Lu-for-W substitution in a freestanding 2H-phase WS2 monolayer / HSE06 (remark: the spin is unsure; may be a broken-symmetry spin state; such sites, shapes and spins missed their lab check) / net spin magnetic moment (q = +1) 0.0 μB
near-interfacial V_Ge center in a HfO2-on-Ge(001) stack, HfO2/Ge(001) interface 1 at the upper face of the Ge, 4.7 Å deep in Ge, site with Ge coordination number 4 / HSE06 (remark: one site in one model) / total spin moment in charge state +2 0.00 μB / shortest Ge···Ge separation across the vacancy, charge state +2 3.47 Å
Si dangling bond (backed by three C) with N in place of the Si near the interface of nitrided SiO2 on the polar faces of 4H-SiC, Si-face 4H-SiC(0001)/nitrided SiO2 interface 1, 0.7 Å on the 4H-SiC side / HSE06 (remark: one site in one model) / total spin moment in charge state +2 0.00 μB / closest-neighbor bond length of the N atom, to C, charge state +2 1.464 Å / IAO charge of the N atom, charge state +2 0.10 e
one O atom on free-standing monolayer 1H-MoS2 with one S vacancy in the upper face, at the transition state for passing through / HSE06-D3(BJ) on r2SCAN+rVV10 geometries (remark: bonds of the sheet break open; the guest pulls one of the sheet's atoms from its place) / net spin magnetic moment μs 2 μB / calculated HOMO–LUMO gap at the Γ point in a periodic sheet of 80 atoms 1.01 eV
a Si dangling bond (backed by two Si and one O) with added OH near the interface of HfO2/SiO2 on Si(001), 0.5 Å into the Si from interface 4, the lower (001) face of Si against SiO2 / HSE06 (remark: one site in one model) / total spin moment in charge state 0 0.00 μB
Si dangling bond (backed by two O and one Si) with added CH3 near the interface of SiO2 on Si(110), a-SiO2 side of interface 1, d = 1.4 Å / HSE06 (remark: one site in one model) / total spin moment in charge state 0 0.00 μB
an adatom of Au on free-standing monolayer MoSi2N4 / HSE06 (remark: such sites, shapes and spins missed their lab check) / net spin magnetic moment (q = +1) 0.0 μB / d_min(Au–N) in charge state +1 2.08 Å / perpendicular height of the Au atom above the sheet's outermost atomic plane for q = +1 2.13 Å / Bader charge of the Au atom in charge state +1 0.51 e / net spin magnetic moment (q = 0) 1 μB / d_min(Au–N) in charge state 0 2.60 Å
N_O near the a-HfO2/a-InGaZn4O7 interface, layer: amorphous InGaZn4O7, distance from interface 2: 2.9 Å, bonded atoms: 1 Ga + 3 Zn / HSE06 (remark: one site in one model; its depth differs with its charge) / total spin moment in charge state +2 1 μB / closest-neighbor bond length of the N atom, to O, charge state +2 1.335 Å / IAO charge of the N atom, charge state +2 -0.70 e / largest Hirshfeld-projected spin on any one atom, an N atom, charge state +2 0.61 μB
an O vacancy near the interface of amorphous La2O3 on amorphous HfO2, 0.4 Å into the amorphous HfO2 from interface 2, at a site bonded to 3 Hf + 1 La / HSE06 (remark: one site in one model) / total spin moment in charge state -2 0.00 μB / shortest Hf···Hf separation across the vacancy, charge state -2 3.27 Å
near-interfacial V_O defect with one S atom added, a-La2O3 on a-SiO2, a-La2O3 side of interface 1, d = 1.8 Å / HSE06 (remark: one site in one model; the passivant doesn't stay bonded at the defect; its depth differs with its charge) / total spin moment in charge state +6 0.00 μB / closest-neighbor bond length of the S atom, to O, charge state +6 1.501 Å / IAO charge of the S atom, charge state +6 1.72 e
oxygen-vacancy–nitrogen complex near the interface of Al2O3-capped Al0.25Ga0.75N(0001), 1.1 Å into amorphous Al2O3 from interface 2 (N face, (000-1), of Al0.25Ga0.75N) / HSE06 (remark: one site in one model) / total spin moment in charge state -1 0.00 μB / closest-neighbor bond length of the N atom, to Al, charge state -1 1.754 Å / IAO charge of the N atom, charge state -1 -1.16 e
P replacing In near the interface of Al2O3 on In-terminated InP(001), 8.6 Å into the InP from interface 2, the lower cation-terminated (001) face of InP against Al2O3, at a site bonded to 4 P / HSE06 (remark: one site in one model) / total spin moment in charge state -1 1 μB / shortest interatomic distance from the P atom to a bonded neighbor, P, charge state -1 2.280 Å / IAO charge of the P atom, charge state -1 0.01 e / largest Hirshfeld-projected spin on any one atom, an P atom, charge state -1 0.30 μB
an O vacancy near the interface of SiO2 on relaxed Si0.5Ge0.5(001), 3.1 Å into the amorphous SiO2 from interface 1, at a site bonded to 2 Si / HSE06 (remark: one site in one model) / total spin moment in charge state 0 0.00 μB / shortest Si···Si separation across the vacancy, charge state 0 2.46 Å
V_S+NH defect near the interface of a-HfO2 on single-layer WS2, within 1L WS2, 1.5 Å away from interface no. 1 / HSE06+D3(BJ) (remark: one site in one model; the passivant doesn't stay bonded at the defect) / total spin moment in charge state 0 0.00 μB
Os substitutional at the Pt site of freestanding single-layer 1T-PtS2 / HSE06 (remark: such sites, shapes and spins missed their lab check) / net spin magnetic moment (q = +1) 3 μB / d_min(Os–S) in charge state +1 2.38 Å / Bader charge of the Os atom in charge state +1 1.21 e / net spin magnetic moment (q = 0) 2 μB / d_min(Os–S) in charge state 0 2.39 Å / Bader charge of the Os atom in charge state 0 1.09 e
O interstitial near the amorphous Al2O3/amorphous InGaZn4O7 interface, 5.7 Å from interface 1 in a-InGaZn4O7, coordinated by 1 Ga and 2 Zn in the +1 charge state and by 3 Ga in the -2 charge state / HSE06 (remark: one site in one model; the defect moves or rebonds away from this site; its depth differs with its charge) / total spin moment in charge state -2 0.00 μB / closest-neighbor bond length of the O atom, to Ga, charge state -2 1.852 Å / IAO charge of the O atom, charge state -2 -0.78 e
near-interface O interstitial in HfO2/Si(001), 0.5 Å into the amorphous HfO2 from interface 1, the upper (001) face of Si against HfO2, bonded to 1 Hf + 2 Si at charge 0, bonded to 1 Hf + 1 Si at charge -2 / HSE06 (remark: one site in one model; the defect moves or rebonds away from this site) / total spin moment in charge state 0 0.00 μB / closest-neighbor bond length of the O atom, to Si, charge state 0 1.684 Å / IAO charge of the O atom, charge state 0 -0.89 e
NO/porous graphene (one molecule, free-standing sheet, one C6 ring removed, 6 rim atoms with one H each), transition-state structure for through-plane transport / HSE06-D3(BJ) on r2SCAN+rVV10 geometries / net spin magnetic moment μs 1 μB
NH-decorated O vacancy near the interface of monoclinic HfO2(001) on an amorphous SiO2 layer, at a depth of 0.7 Å in monoclinic HfO2 from interface 1 / HSE06 (remark: one site in one model) / total spin moment in charge state -1 1 μB / largest Hirshfeld-projected spin on any one atom, an Si atom, charge state -1 0.69 μB
S substituted for the threefold-coordinated N of a dangling bond backed by three Ga, near the Al2O3/GaN(0001) interface, depth 1.2 Å in the GaN, N-polar (000-1) face against Al2O3, interface 2 / HSE06 (remark: one site in one model) / total spin moment in charge state 0 0.00 μB / closest-neighbor bond length of the S atom, to Ga, charge state 0 2.264 Å / IAO charge of the S atom, charge state 0 -0.20 e
As vacancy near the heterointerface of In0.5Ga0.5P grown pseudomorphically on GaAs(001), 4.9 Å from interface 1 on the GaAs side, site with 4 Ga neighbors / HSE06 (remark: one site in one model) / total spin moment in charge state -1 0.00 μB / shortest Ga···Ga separation across the vacancy, charge state -1 2.79 Å
an O vacancy with added 2 H near the interface of Si4O5N2 on Si(001), 0.6 Å into the amorphous Si4O5N2 from interface 1 / HSE06 (remark: one site in one model) / total spin moment in charge state +1 1 μB / largest Hirshfeld-projected spin on any one atom, an Si atom, charge state +1 0.57 μB
O vacancy with added NH near the interface of orthorhombic Hf0.5Zr0.5O2(100) on amorphous Al2O3, a-Al2O3 side of interface 1, d = 0.7 Å / HSE06 (remark: one site in one model) / total spin moment in charge state 0 0.00 μB
single Br atom on a pristine freestanding 1H-WS2 monolayer, atom at the site where it lands / HSE06-D3(BJ) on r2SCAN+rVV10 geometries / net spin magnetic moment μs 1 μB / calculated HOMO–LUMO gap at the Γ point in a periodic sheet of 81 atoms 1.28 eV
an N vacancy with added 2 H near the interface of Al2SiO5 on GaN(0001), 1.5 Å into the GaN from interface 1, the Ga face, (0001), of GaN against Al2SiO5 / HSE06 (remark: one site in one model; its depth differs with its charge) / total spin moment in charge state 0 1 μB / largest Hirshfeld-projected spin on any one atom, an Ga atom, charge state 0 0.25 μB
near-interface oxygen interstitial in a-Al2O3/bixbyite-In2O3(001), 0.0 Å into the amorphous Al2O3 from interface 2, bonded to 2 Al + 1 O at charge +2, bonded to 4 In at charge -2 / HSE06 (remark: one site in one model; the defect moves or rebonds away from this site) / total spin moment in charge state -2 0.00 μB / closest-neighbor bond length of the O atom, to In, charge state -2 2.139 Å / IAO charge of the O atom, charge state -2 -0.81 e
nickel atom replacing tungsten next to a missing selenium atom in a free-standing 2H-WSe2 monolayer / HSE06 (remark: such sites, shapes and spins missed their lab check) / net spin magnetic moment (q = -1) 1 μB / d_min(Ni–Se) in charge state -1 2.30 Å / Bader charge of the Ni atom in charge state -1 0.36 e / d_min(Ni–Se) in charge state -2 2.42 Å / Bader charge of the Ni atom in charge state -2 0.51 e
Nb-for-Te substitution in a freestanding 2H-phase MoTe2 monolayer / HSE06 (remark: such sites, shapes and spins missed their lab check) / net spin magnetic moment (q = -1) 0.0 μB / d_min(Nb–Mo) in charge state -1 2.49 Å / Bader charge of the Nb atom in charge state -1 0.85 e / net spin magnetic moment (q = -2) 1 μB / d_min(Nb–Mo) in charge state -2 2.51 Å / Bader charge of the Nb atom in charge state -2 0.83 e
near-interface N vacancy in Si3N4/GaN(1-100), within a-Si3N4, 1.3 Å beyond interface 2, first shell of 3 Si / HSE06 (remark: one site in one model) / total spin moment in charge state -1 0.00 μB / shortest Si···Si separation across the vacancy, charge state -1 2.61 Å
As vacancy in the interface region of Al2O3 on As-terminated In0.5Ga0.5As(001), at 6.8 Å into In0.5Ga0.5As off interface 1, the As-terminated In0.5Ga0.5As (001) upper face bordering Al2O3, with bonds to 2 Ga and 2 In / HSE06 (remark: one site in one model; the defect moves or rebonds away from this site) / total spin moment in charge state -3 0.00 μB / minimum Ga-In distance across the vacancy (q = -3) 2.66 Å
interstitial-type H defect near the interface of a monoclinic ZrO2(001) layer on non-crystalline SiO2, depth of 1.5 Å in amorphous SiO2 from interface 1, 1 O neighbor(s) in charge state +1, 1 Si neighbor(s) in charge state -1 / HSE06 (remark: one site in one model; the H stays a proton, with its electrons on the stack's own atoms) / total spin moment in charge state 0 1 μB / closest-neighbor bond length of the H atom, to O, charge state 0 0.961 Å / IAO charge of the H atom, charge state 0 0.44 e / largest Hirshfeld-projected spin on any one atom, an Zr atom, charge state 0 0.35 μB
Al in the Ge dangling-bond site backed by two Ge and one O, near the interface between GeO2 and Ge(001), in the germanium, 0.8 Å away from interface 1 / HSE06 (remark: one site in one model; the defect moves or rebonds away from this site) / total spin moment in charge state -2 0.00 μB / closest-neighbor bond length of the Al atom, to O, charge state -2 1.713 Å / IAO charge of the Al atom, charge state -2 0.90 e